DFT results

Compound & Space group & Case & Functional & Remark & Result \\
\hline
NbPd2 & Immm & W substituting for Nb, 20% W & r2SCAN+SOC & - & density of states N(E) averaged over approximately EF ± 0.4 eV 0.587 states/eV per atom \\
hafnium molybdenum nitride (Hf2MoN3) & P-6m2, hexagonal & neutral antisite hafnium on the molybdenum sublattice (Hf_{Mo}), 48-atom cell, from the pure elements & SG4 & doubtful: it includes the strain energy of another functional's geometry & defect formation energy -4.47 eV \\
Cd4ZnSeTe4 & Cm, monoclinic & - & DFT-HSE06 & - & computed largest gap near EF 1.483 eV; computed HOMO-LUMO energy gap ΔEHL 1.483 eV \\
LiB6C & Amm2, orthorhombic & - & DFT-PBEsol & - & volume 7.4 A^3/atom \\
intermetallic SrNi2Ga2 & - & slab cut parallel to the (001) plane, about 9 Å thick (on the ordered crystal's own axes), with Au for the outermost Ni & DFT-HSE06 & - & density of states N(E) averaged over approximately EF ± 0.2 eV 0.443 states/eV per atom \\
intermetallic Mg3Zn8Ga & Cm, monoclinic & neutral magnesium vacancy defect (Vac_{Mg}) (next to 1 Ga, 3 Mg and 12 Zn), 36-atom cell & HSEsol & - & density of states N(E) averaged over approximately EF ± 0.4 eV 0.261 states/eV per atom \\
ordered Mg0.5Zn0.5S & Pnma, orthorhombic & (001)-oriented surface, 13.7 Å film & PBEsol+D3(BJ) & - & conduction band minimum below the vacuum level 3.60 eV \\
ordered Hf0.5Zr0.5Si & P4/mmm, tetragonal & (110)-oriented surface, 5.3 Å film & DFT-r2SCAN & - & surface formation energy 1.15 J m-2 \\